Simulation summary

Q: What does RPBE//rev-vdW-DF2 give for splitting of Ir(CH₂CHCH₂)₂(CH₂CCH₂)* into co-products Ir(CH₂CHCH₂)₂* and CH₂CCH₂* on the (111) face of iridium (remark: only an estimate, as no saddle converged; further bonds break past the saddle)?
A: The activation energy from the adsorbed reactant is 0.01 eV.

Task: estimate the RPBE//rev-vdW-DF2 result for CH₃CHCHC(ads) → CH₂CHCHC(ads) + H(ads) on Si-terminated Mo₃Si(110).
Answer: activation energy from the adsorbed reactant 1.38 eV

Task: estimate the optB88-vdW//rev-vdW-DF2 result for cyclo[C(CH₃)CH₂CH₂CH₂CH]_ads → cyclo[C(CH₃)CH₂CH₂CHCH]_ads + H_ads at the ruthenium (0001) surface (remark: the same calculation in rev-vdW-DF2 missed its lab check).
Answer: activation energy from the adsorbed reactant 0.31 eV and Ea,app (from the gas-phase reactant) -1.08 eV

Task: estimate the rev-vdW-DF2 result for the dissociation of cyclo[C(CC)CCHCHCHCH]* into cyclo[CCCHCHCHCH]* and C2* on Mo(111) (remark: this method missed its lab check).
Answer: activation energy from the adsorbed reactant 0.74 eV

Task: estimate the RPBE//rev-vdW-DF2 result for the surface reaction SiIN(CH₃)₂(ad) → N(CH₃)₂(ad) + SiI(ad) on Si-terminated TiSi₂(021) (C49 phase, axis order a < c < b).
Answer: activation energy from the adsorbed reactant 0.21 eV

Q: What does r2SCAN+rVV10//rev-vdW-DF2 give for SiCH₃* dissociation to CH₃* + Si* at the (0001) surface of cobalt (remark: the same calculation in rev-vdW-DF2 missed its lab check)?
A: The activation energy from the adsorbed reactant is 1.39 eV.

Q: What does r2SCAN+rVV10//rev-vdW-DF2 give for the reaction AlH2(CH2CHCH2)* → AlH2* + CH2CHCH2* on Al/Rh-terminated RhAl(110) (remark: the same calculation in rev-vdW-DF2 missed its lab check)?
A: The activation energy from the adsorbed reactant is 0.35 eV and the Ea,app (from the gas-phase reactant) is -3.30 eV.

Task: estimate the RPBE//rev-vdW-DF2 result for the reaction TaH3(Cp)* → TaH3* + (Cp)* on N-terminated ε-TaN(10-11) (remark: a much lower path may exist; DFT didn't follow the whole path).
Answer: activation energy from the adsorbed reactant 2.11 eV